Calculated properties

r2SCAN run on La2PdSn8 in P4/mmm finished: states at Fermi level with spin-orbit coupling = 0.57 per eV per atom